Calculated properties

With PBE0-D3(BJ)//ωB97X-D3(BJ), we obtain for the gas-phase dissociative ionization e⁻ + InH2(NMe2) → InH(NMe2)⁺ + H + 2 e⁻ (remark: not checked against measurements) a thermochemical reaction threshold ΔE(0 K) of 9.41 eV.

Calculations on Cl on O's site in amorphous In-Ga oxide (In:Ga = 2:1) (at an O site originally bonded to Ga at 1.87 Å, Ga at 1.89 Å, In at 2.41 Å, In at 2.47 Å) with HSE06 (relaxed in HSE06) (remark: a learned potential made the glass; not checked against measurements; one site in one model) yield a trap depth E$_{c}$ − E$_{t}$ (1+/1-) of -0.64 eV.

Calculations on pseudomorphic V/TiC(100) with a clean substrate surface with DFT (PBEsol) (remark: the same calculation in r2SCAN+rVV10 missed its lab check on wetting; the program warned about an electronic state) yield a binding energy per atom of the first monolayer relative to free atoms (positive = bound) of 4.93 eV.

Calculations on formation of cyclo[CCCHCHCHCH]* and H* from cyclo[CCHCHCHCHCH]* on the Ir(111) facet with harmonic transition-state theory on rev-vdW-DF2 (remark: this method missed its lab check on barriers) yield a log10 of the forward rate coefficient in s⁻¹ at 200 °C of 3.8, a log10 of the forward rate coefficient in s⁻¹ at 300 °C of 5.6, a log10 of the forward rate coefficient in s⁻¹ at 400 °C of 6.9 and a base-10 logarithm of the per-site reverse rate constant in s⁻¹ at 300 °C and unit coverages of 5.6.

Calculations on Br⁻ formation from gaseous SiHClBr by electron-induced ion-pair dissociation, leaving SiHCl⁺ with ωB97M-V//ωB97X-D3(BJ) (remark: not checked against measurements) yield a thermochemical reaction threshold ΔE(0 K) of 8.37 eV.

Calculations on MoOCl4 adsorbed on a full inhibitor layer of (dimethylamino)trimethylsilane (bound by SiMe3(NMe2) → SiC5H14N* + ½ H2; 2.0 per nm²) on bare W(110) (1.48 nm² cell, gas at 10 Pa) with transition-state theory on r2SCAN+rVV10 (remark: not checked against measurements; the inhibitors move aside, over an unknown barrier; with estimated vibrations) yield a base-10 logarithm of the equilibrium fractional coverage of the intact adsorbate at 400 °C, without reactions of 0.0.

With HISS, we obtain for hydrogen interstitial in melt-quenched amorphous InGaZnO$_{4}$ (3 K/ps) (168-atom model no. 3, E$_{F}$ = E$_{CBM}$, chemical potential from ½H$_{2}$) (remark: a learned potential made the glass; not checked against measurements) a minimum formation energy among the sites for charge +1 of -0.54 eV, a most-stable-site formation energy (charge -1, only hydridic H counted at -1) of 0.43 eV and a minimum formation energy across sites in the -1 charge state (O–H configuration with two electrons trapped nearby) of -0.20 eV.

Calculations on one Ar atom in vitreous SiO$_{2}$ (transition state at a single cell's bottleneck: centre to nearest atom of the empty glass 2.03 Å, ring composition 8 Si and 8 O, shortest guest–glass separation Ar···O 2.62 Å) with r2SCAN+rVV10 (remark: a learned potential made the glass) yield an Ar Bader charge of 0.00 e, a maximum displacement magnitude among the glass matrix atoms of 0.65 Å and an energy cost of deforming the glass of 0.67 eV.

Calculations on the gas-phase reaction BBr3 + NH3 → BBr2(NH2) + HBr with r2SCAN-D4//PBE0-D3(BJ) (remark: not checked against measurements) yield a ΔH$_{rxn}$ at 298 K of -63.7 kJ mol⁻¹.

With DD-r2SCAN, we obtain for Rh on Zr's site in monoclinic ZrO2 (P21/c) (net spin 3 μB at charge +2 and 2 μB at charge +1) (remark: the same atoms are lower as another defect; such values missed their lab check) a vertical PL energy, conduction band electron captured by the defect at q = +2 of 3.97 eV.

Calculations on the reaction N-H* + HfCl4 → N-HfCl3* + HCl at a full inhibitor layer of benzoic acid (bound by PhCOOH + NH2* → C7H5O2* + NH3; 4.3 per nm²), less one molecule per cell, on amorphous Si3N4 with 4.3 NH2 and 4.3 NH per nm² (1.16 nm² cell, gas at 10 Pa) with transition-state theory on HSE06-D3(BJ)//r2SCAN+rVV10 (remark: not checked against measurements; its edge-sharing tetrahedra may be unusually reactive; one patch of a glass that a learned potential made; the slab has a lower form; with estimated vibrations) yield a log10 of the site-normalised net rate (s⁻¹) at 150 °C, parallel reactions not considered of -12.6, a log10 of the site-normalised net rate (s⁻¹) at 250 °C, parallel reactions not considered of -10.6 and a log10 of the site-normalised net rate (s⁻¹) at 350 °C, parallel reactions not considered of -9.2.

Calculations on an N atom (bonded to 3 Ga at 1.86 to 1.88 Å; 4.0 Å from the defect's centre; 0.8 Å into the Al0.25Ga0.75N from the interface at the N face (000-1) of Al0.25Ga0.75N) at a Si dangling bond (backed by three N) (charge -1; 1.0 Å into the amorphous Si3N4 from the interface at the N face (000-1) of Al0.25Ga0.75N) in a stack of slab of Al$_{0.25}$Ga$_{0.75}$N with Si$_{3}$N$_{4}$-covered polar faces with HSE06 ΔSCF (remark: atoms' shifts narrowly missed their lab check; one small model of the interface) yield a ΔE$_{B}$(N 1s) with respect to the mean E$_{B}$ inside the Al$_{0.25}$Ga$_{0.75}$N without the defect of -1.16 eV.

With harmonic transition-state theory on optB88-vdW//rev-vdW-DF2, we obtain for splitting of CH$_{3}$CH* into co-products CH$_{3}$* and CH* on the (10$\bar{1}$5) face of ruthenium (remark: the same calculation in rev-vdW-DF2 missed its lab check on barriers) a log10 of the forward rate coefficient in s⁻¹ at 200 °C of 3.2, a log10 of the forward rate coefficient in s⁻¹ at 300 °C of 4.9, a log10 of the forward rate coefficient in s⁻¹ at 400 °C of 6.1 and a base-10 logarithm of the per-site reverse rate constant in s⁻¹ at 300 °C and unit coverages of -0.3.

With DD-PBE0 on HSE06 geometries, we obtain for an interstitial carbon atom ($\mathrm{C_{i}}$) in zinc-blende SiGe (an ordered alloy, charge +1, spin 1/2, about C2v symmetry, nucleus: Si with 4 Ge at 2.33 to 2.41 Å, 3.49 Å from the atom with the most spin, mean of 2 alike) (remark: sensitive to the k-mesh; rough, as it's sensitive to the k-mesh; the isotropic part lacks core polarization) a ²⁹Si isotropic hyperfine coupling constant of -30.9 MHz and a ²⁹Si anisotropic hyperfine parameter b (with A∥ = a + 2b) of -3.52 MHz.

With LAK on r2SCAN geometries, we obtain for an O atom (bonded to 1 In and 3 Zn; 2.92 Å from the defect) at an O vacancy holding one H (charge +1; as H on metal; the missing O was bonded to 1 In, 1 Ga and 2 Zn; nearest metals Zn at 1.9 Å, In at 2.0 Å, Ga at 2.9 Å, Zn at 3.5 Å and Zn at 3.6 Å) in amorphous indium gallium zinc oxide with an atomic ratio of In:Ga:Zn = 5:1:6 (remark: such values missed their lab check; a learned potential made the glass; includes a lasting rearrangement of the glass; the sign means little, as η is near 1) an oxygen-17 quadrupolar coupling C_Q of -0.65 MHz.

Calculations on VF2 (P42/mnm) with RPBE//rev-vdW-DF2 (remark: has imaginary modes; open d shells are described poorly without a U; only collinear orders in a small cell were searched) yield a total magnetic moment per formula unit of 0.00 μ_B and a maximum on-site magnetic moment of 2.67 μ_B.

With RPBE, we obtain for Mg replacing Al at the (112)[1$\bar{1}$0] STGB in θ-CuAl$_{2}$ (0.83 nm² per solute atom) (remark: not checked against measurements; the fracture surfaces are metastable) a change in Griffith work of interfacial separation per solute atom (Rice-Wang, negative if embrittling), solute kept at the site where cleavage finds it of 0.30 eV.

With optB88-vdW//rev-vdW-DF2, we obtain for Ti(NH)Cl$_{3}$(a) → TiCl$_{3}$(a) + NH(a), TiN(100), N/Ti termination (remark: this method puts whole depositions too far uphill) a surface reaction energy ΔE, each adsorbate in its own cell of 1.94 eV.

Calculations on the bcc Mo(110) / one sheet of graphene / hcp Ru(0001) junction (listed from the bottom up, matched at 17:24:18 surface cells, strained by up to 2.6%, each crystal's close-packed rows turned from the last one's by 5° then 29°, taking the sheet's zigzag rows) with LAK + Landauer transport (remark: the same calculation in r2SCAN missed its lab check on sharp joins of pure metals; an idealized interface; a layer is distorted or partly rebuilt) yield a specific resistance (resistance × area) of 3.14 fΩ m², a ⟨R⟩ for electrons impinging from the bottom Mo lead of 77.0 %, a 1 − T̄ for electrons incident from the upper Ru (T̄ = mean transmission probability) of 84.7 % and a Landauer conductance per unit area of 0.2575 ×10¹⁵ S/m².

Calculations on gaseous InCl2(OtBu) with PBE0-D3(BJ) yield a permanent electric dipole moment of 2.56 D, an E$_{HOMO}$ of -8.17 eV, a calculated HOMO–LUMO gap of 5.79 eV, a ZPVE of 334.6 kJ mol⁻¹, a standard-state entropy at 298 K of 451 J/(mol K) and a harmonic vibrational frequency of the most intense IR band of 1212 cm-1.

Calculations on the P21/c monoclinic phase of ZrO$_{2}$ with Sb dopants at 6.25% of cation sites and charge-neutralizing O vacancies at 1.56% of sites (fully relaxed, single Zr$_{30}$Sb$_{2}$O$_{63}$ SQS) with DFT (PBEsol) (remark: not checked against measurements) yield a shortest lattice parameter of the pseudocubic cell of 5.138 Å, a second-longest pseudocubic lattice parameter of 5.233 Å and a longest pseudocubic axis of 5.308 Å.

With binary-encounter-Bethe (BEB) theory on Hartree-Fock orbitals with an ωB97M-V threshold, we obtain for gaseous ClCN (name: cyanogen chloride) a maximum total EI cross section of 5.75 Å².

Calculations on COH* dissociation to CO* + H* on the CoAl(110) surface exposing both Al and Co with r2SCAN+rVV10//rev-vdW-DF2 (remark: not checked against measurements; the slab's lower magnetic state isn't used) yield a surface reaction energy ΔE, each adsorbate in its own cell of -1.36 eV.

With r2SCAN+rVV10//rev-vdW-DF2, we obtain for an adsorbed layer of oxygen atoms on the Si termination of TiSi(210) (lattice constants a > c > b) (lateral cell area: 0.97 nm²) (remark: not checked against measurements; the surface itself rearranges; at best metastable in rev-vdW-DF2; lies above a mixture of thinner and denser layers in rev-vdW-DF2; may be too high, as it was run without spin; may be far too high, as forms that rebuild the surface were set aside) a mean formation energy per adsorbate at 17.4 per nm², against O$_{2}$(g) of -3.88 eV.

Calculations on wurtzite AlN containing 33.3 at.% lutetium relative to total cations (film orientation (0001), +2% biaxial strain, Al$_{32}$Lu$_{16}$N$_{48}$ simulation cell, one quasi-random structure) with DFT (PBEsol) (remark: the same calculation in r2SCAN+rVV10 missed its lab check) yield a thickness-mode electromechanical coupling coefficient kt² of 26.5 %.

With r2SCAN meta-GGA, we obtain for an In atom (bonded to 5 O and 1 H; to 5 O without the defect; 1.91 Å from the defect) at interstitial H (charge -1; as H on metal; nearest metals Zn at 1.7 Å, In at 1.9 Å, Zn at 3.2 Å, Ga at 3.3 Å and Ga at 3.3 Å) in amorphous indium gallium zinc oxide with an atomic ratio of In:Ga:Zn = 1:1:2 (remark: such values missed their lab check, which had only other elements; a learned potential made the glass; usually not the lowest form at this charge) a ¹¹⁵In NQCC (C_Q) of 159 MHz and an EFG asymmetry parameter η of 0.48.

With PBE0-D3(BJ), we obtain for the gas-phase reaction GaMe3(OH2) → GaMe3 + H2O (remark: this method missed its lab check) a bond strength as the dissociation enthalpy at T = 298 K of 35.5 kJ mol⁻¹ and a reaction entropy at 298 K and 1 bar of 125 J/(mol K).

Calculations on near-interface oxygen vacancy in a-Al$_{2}$O$_{3}$/a-InGa$_{3}$Zn$_{2}$O$_{8}$ (distance to interface 1 = 4.2 Å, in a-Al$_{2}$O$_{3}$, Al coordination number 4) with HSE06 hybrid DFT (remark: one site in one model; a lower structure may be missing; this method missed its lab check) yield a U_eff = E(q+1) + E(q−1) − 2E(q) at q = +1 of -1.15 eV.

Calculations on a freestanding (112)-oriented tetragonal Hf$_{0.5}$Zr$_{0.5}$O$_{2}$ (P42/nmc) thin film with a thickness of 8 cation layers (orientation given in the axes of a 3.6 × 3.6 × 5.2 Å cell, Hf planes alternating with Zr planes, 3 H$_{2}$O per surface, in-plane cell area 37 Å²) with LDA on r2SCAN+rVV10 geometries (remark: not checked against measurements; it may have no barrier to the lower form; some molecules are loosely bound and turn easily; sensitive to the arrangement of H; only metastable) yield a vacuum-level difference ΔE$_{vac}$ between the two sides (absolute value) of 0.01 eV.

With detailed balance with unit sticking on optB88-vdW//rev-vdW-DF2, we obtain for Al(EtCp)(CH3)2 adsorbed on Al-terminated RuAl(100) (remark: the same calculation in rev-vdW-DF2 missed its lab check on binding energies) a log10 of the thermal desorption rate constant k$_{des}$ in s⁻¹ at 200 °C of 0.3, a log10 of the thermal desorption rate constant k$_{des}$ in s⁻¹ at 300 °C of 3.7 and a log10 of the thermal desorption rate constant k$_{des}$ in s⁻¹ at 400 °C of 6.1.

With a mean-field microkinetic model on optB88-vdW//rev-vdW-DF2 (worse than guessing on published processes), we obtain for Rh-on-Rh(111) thermal ALD (precursor: Rh(COD)(acac), reactant: O$_{3}$) (doses: 10 Pa for 2 s then 100 Pa for 10 s, with 5 s purges, acac: acetylacetonate, cod: 1,5-cyclooctadiene) (remark: this model missed its lab check; depends on steps whose barriers are unknown; the model has no sink for the precursor's carbon, so any that stays limits growth; no sign that the precursor is stable) an upper temperature limit of the ALD window (scanned from 50 to 400 °C) of 400 °C.

With r2SCAN meta-GGA, we obtain for a Ga atom (bonded to 5 O; to 4 O without the defect; 2.95 Å from the defect) at interstitial H (charge -1; as a hydroxyl; nearest metals In at 2.5 Å, In at 2.6 Å, In at 2.6 Å, Ga at 2.9 Å and In at 3.0 Å) in amorphous In-Ga-Zn oxide (In:Ga:Zn = 1:2:1) (remark: not checked against measurements; a learned potential made the glass; it may ionize in a larger cell; metals trap two of the electrons, and in HSE06 such forms are almost never as stable as charge +1; includes a lasting rearrangement of the glass; without the cell's charged background, about 0.2 eV higher per unit of positive charge; with the core hole its sign may differ) an initial-state ΔBE(Ga 1s) vs. the Ga mean in the defect-free film of -0.27 eV and a defect-induced initial-state shift in the Ga 1s binding energy of the same atom of 0.00 eV.